First-principles data

Formula  Space group  Case  Theory  Remark  Calculated band-gap energy [eV]  expt.
orthorhombic Pt$_{6}$Pd$_{5}$Si  Cmmm, #65  lattice fixed to that of Pt$_{6}$Ni$_{5}$Si  HSE06  -  0.00  -
trigonal Pt$_{2}$PdSe$_{6}$  P$\bar{3}$1m, #162  P$\bar{3}$1m atomic arrangement with 67% mixed pairs  HSE06+D3(BJ)  -  0.00  -
orthorhombic Ti$_{2}$TaIr  Ama2, #40  -  HSE06  -  0.00  -
rhombohedral Mg$_{2}$GaAl$_{3}$O$_{8}$  R3m, #160  -1.2% isotropic strain within the (10$\bar{1}$0) plane  DD-RSH-CAM  -  7.70  -
monoclinic Ga$_{3}$In$_{3}$P$_{2}$Sb$_{4}$  Cm, #8  -  vdW-DF-cx  -  0.00  -
PbO  Amm2  -  B1WC  -  2.16  PbO (phase not stated): band gap 2.8 eV
rhombohedral KClF$_{6}$  R$\bar{3}$m, #166  +1.6% isotropic strain within the (11$\bar{2}$0) plane  SCAN  -  3.56  -
rhombohedral Ba$_{2}$MnGa$_{2}$O$_{6}$  R$\bar{3}$m, #166  pressurized to 5 GPa  PBEsol+DMFT  -  0.97  -
LiSr2AgP2  Pmma  -  evGW0@r2SCAN  -  0.97  -
hexagonal InBr$_{2}$I  P6$_{3}$/mmc, #194  -  LDA  -  1.36  -
orthorhombic Cd$_{5}$ZnSe$_{5}$Te  Pmm2, #25  -  M06-HF  -  6.31  -
trigonal FeCo$_{9}$Pt$_{2}$  P3m1, #156  +1% isotropic strain within the (11$\bar{2}$0) plane  HSE06  -  0.00  -
monoclinic Pb$_{2}$Sc$_{2}$O$_{5}$  C2/m, #12  -  HSE06  -  3.14  -
rhombohedral Ag$_{2}$In$_{2}$SnSb  R3m, #160  -  r2SCAN  -  0.00  -
trigonal Si$_{5}$Ge$_{6}$C  P3m1, #156  -1.5% [0001] uniaxial strain  SOGGA11-X  doubtful  0.78  -
orthorhombic Si$_{7}$GeSn$_{6}$  Imm2, #44  pressurized to 8 GPa  r2SCAN  -  0.00  -
SnI2  Pnma  -  HSE06  -  2.64  SnI2 (C2/m): band gap 2.4 eV
tetragonal PdAu$_{4}$Ag$_{3}$  I4/mmm, #139  +2.4% isotropic strain within the (001) plane  r2SCAN  -  0.00  -
In6Al2O  Fm-3m  on the lattice of Y6Al2O  HSE12s  -  0.00  -
cubic C$_{6}$N$_{4}$ (ethenetetracarbonitrile)  Pm$\bar{3}$m, #221  -  DD-PBE0  -  5.09  -
trigonal NbPt$_{3}$S$_{3}$Se$_{5}$  P3m1, #156  uniaxial [0001] strain of +2.25%, laterally clamped  rVV10  -  0.00  -
orthorhombic Y$_{2}$ScZn$_{6}$Al$_{6}$  Fmmm, #69  -  HSE06  -  0.00  -
hexagonal Mo$_{3}$Ge  P6$_{3}$/mmc, #194  -  HSE06  -  0.00  Mo3Ge (A15, Pm-3n): band gap 0 eV (a metal, no gap)
hexagonal SnC (tin monocarbide)  P$\bar{6}$m2, #187  -  PBEsol  -  0.00  -